DFT results

Ra$_{2}$ZnTeO$_{6}$ (Fm$\bar{3}$m) by DFT-PBEsol -> B$_{0}$ 124 GPa
TiSiC$_{2}$ (P3m1) by PET-OMAD-S (machine-learned potential) -> B$_{0}$ 180 GPa
delafossite AgInO$_{2}$ (R$\bar{3}$m) by DFT-PBEsol (remark: doubtful: it relaxed to a cell whose proportions differ from the given one's by over 8%) -> B$_{0}$ 124 GPa
Ca$_{6}$GeO$_{8}$ (Fm$\bar{3}$m) by DFT-PBEsol -> B$_{0}$ 113 GPa
RbTlO (R3m) by DFT (LDA) -> B$_{0}$ 34 GPa
Sc$_{2}$NiAs (Amm2) by hybrid DFT (HSE06) -> B$_{0}$ 111 GPa
Fr$_{2}$Cs$_{2}$CuBr$_{3}$ (Cmmm) by PET-MAD-S 1.6+D3(BJ) (machine-learned potential) -> B$_{0}$ 11 GPa
In3AlO6 (R3) by MACE-MPA-0 (machine-learned potential) -> B$_{0}$ 165 GPa
Ca$_{2}$La$_{2}$O$_{2}$S$_{3}$ (C2/m) by MACE-MPA-0 (machine-learned potential) -> B$_{0}$ 57 GPa
LaPdGa (Imm2) by DFT-PBEsol -> B$_{0}$ 85 GPa
W$_{2}$ZnSi$_{3}$ (P4mm) by DFT-PBEsol -> B$_{0}$ 207 GPa
Sc$_{6}$Zn$_{2}$CO (Fm$\bar{3}$m) by hybrid DFT (HSE06) -> B$_{0}$ 103 GPa
Ti$_{4}$NiPd (Cmmm) by PET-OMat-S (machine-learned potential) -> B$_{0}$ 137 GPa
YScAl$_{4}$ (F$\bar{4}$3m) by MACE-MPA-0 (machine-learned potential) -> B$_{0}$ 84 GPa
Mg2Zn3Se4Te (R3m) by DFT-PBEsol -> B$_{0}$ 53 GPa
RbNaTe (P4/nmm) by DFT-PBEsol -> B$_{0}$ 17 GPa